[RPBE//r2SCAN+rVV10] otherwise H-covered Si(110), reaction Si2H5* + H* → SiH2* + SiH4(g) (elimination from an adsorbed fragment; the group's SiH3 leaves with the other site's H, and its Si atom bonds to that site) at two bonded surface atoms (Ge-Si2H5 and Ge-H), 1.25 nm² cell (remark: not checked against measurements; a lower path may exist): barrier height ΔE‡ = 2.54 eV, reverse activation barrier Ea,r with respect to the adsorbed products = 1.27 eV
[RPBE//r2SCAN+rVV10] α-cristobalite SiO2(101) with 4.9 single silanols per nm², reaction O-SiMe3* + [AlMe2(OiPr)]2 → O-Al2Me3(OiPr)2* + SiMe4 (inhibitor's displacement; following O-H* + SiMe3(NMe2) → O-SiMe3* + HNMe2; the grafted Si is bonded to one O of the surface), 1.63 nm² cell (remark: not checked against measurements): Ea (relative to the adsorbed state) = 2.95 eV, saddle-point energy relative to the separated reactants = 3.45 eV, Eb,rev referenced to the adsorbed products = 3.36 eV, energetic span δE, max(Ej − Ei) with state j after state i, desorption included = 3.45 eV
[RPBE//r2SCAN+rVV10] Si(111) surface with each topmost Si atom bonded to one H atom, etch step (*Si)SiF3 + HF(g) + H2O(g) → *SiH + H2O(g) + SiF4(g) (HF breaking the last Si-Si back bond, with H2O as the proton's relay), 1.15 nm² cell (remark: r2SCAN+rVV10 missed its lab check on barriers; a lower path may exist): forward barrier from the adsorbed state = 1.83 eV, relative TS energy (separated reactants = 0) = 1.56 eV, reverse activation barrier with respect to the adsorbed final state = 2.66 eV
[RPBE//r2SCAN+rVV10] a-HfO2 with an areal fluorine density of 6.7×10¹⁴ cm⁻², ligand transfer F* + SOCl2 → Cl* + SOFCl, which hands Cl to a top Hf atom (originally bonded to 5 F and 1 O), 1.19 nm² cell (remark: r2SCAN+rVV10 missed its lab check on barriers; a higher saddle may lie on the way; a lower path may exist; one patch of a glass that a learned potential made; the barrier may be largely the molecule's release from another site; the surface is metastable, as it has a lower form): activation energy Ea, referenced to the adsorbed state = 0.80 eV, transition-state energy vs. reactants at infinite separation = 1.04 eV, reverse barrier height referenced to the adsorbed products = 0.31 eV, highest overall barrier between any state and a later state, with the desorption step counted = 1.04 eV
[rev-vdW-DF2//r2SCAN+rVV10] a-Si3N4 slab terminated by NH2 (4.3 nm⁻²) and NH (4.3 nm⁻²), reaction butanal → C4H8O* (in which the surface's Si-N bond parts), 1.16 nm² cell (remark: r2SCAN+rVV10 missed its lab check on barriers; its edge-sharing tetrahedra may be unusually reactive; one patch of a glass that a learned potential made; the slab has a lower form): activation energy Ea referenced to the adsorbed state = 0.74 eV, ETS − E(separated reactants) = 0.12 eV
[rev-vdW-DF2//r2SCAN+rVV10] fluorinated monoclinic ZrO2(-111), with 18.0 F per nm², etch step HCl(g) → Cl (on 1 Zr) + H (on 1 O) (HCl splitting its H-Cl bond, starting over Zr and O), 1.33 nm² cell (remark: not checked against measurements; a higher saddle may lie on the way; the saddle covers only a later part of the step; the surface is metastable, as it has a lower form): forward barrier from the adsorbed state = 0.98 eV, relative TS energy (separated reactants = 0) = 0.68 eV, overall activation energy (maximum energy increase from any state to any subsequent state) = 0.98 eV
[ωB97M-V//r2SCAN+rVV10] amorphous Al2O3 with 7.2 OH per nm², reaction tBuCOOH → O2CtBu* + H* (by O-H scission; tBuCOOH = pivalic acid), 1.11 nm² cell (remark: r2SCAN+rVV10 missed its lab check on barriers; includes a surface proton's move; one patch of a glass that a learned potential made; the slab has a lower form): activation energy Ea referenced to the adsorbed state = 0.37 eV
[HSE06-D3(BJ)//r2SCAN+rVV10] amorphous Ta2O5 with 4.7×10¹⁴ OH/cm², reaction O-H* + Mo(cht)(CO)3 → O-Mo(CO)3(cht·H)* (Mo(cht)(CO)3 = tricarbonyl(cycloheptatriene)molybdenum), 1.27 nm² cell (remark: r2SCAN+rVV10 missed its lab check on barriers; one patch of a glass that a learned potential made; the saddle may be that of another motion; the slab has a lower form): activation energy Ea referenced to the adsorbed state = 1.46 eV, ETS − E(separated reactants) = -0.17 eV
[r2SCAN+rVV10] TiN(100) (clean surface), reaction SiMe3Cl → SiC3H9* + Cl* (SiMe3Cl = chlorotrimethylsilane), 1.16 nm² cell (remark: this method missed its lab check on barriers; its electronic state is in doubt): activation energy Ea referenced to the adsorbed state = 1.03 eV, ETS − E(separated reactants) = 0.33 eV
[HSE06-D3(BJ)//r2SCAN+rVV10 with a ωB97M-V cluster correction] otherwise H-covered Ge(001)-2×1, reaction SiH2I2(g) → SiH2I* + I* (dissociative adsorption) at the two atoms of one dimer (bare Ge and bare Ge), 2.56 nm² cell (remark: r2SCAN+rVV10 missed its lab check on barriers): Ea (relative to the adsorbed state) = 0.29 eV, saddle-point energy relative to the separated reactants = -0.54 eV, activation energy for the back reaction = 1.79 eV, overall activation energy, largest rise from any state to a later one = 0.29 eV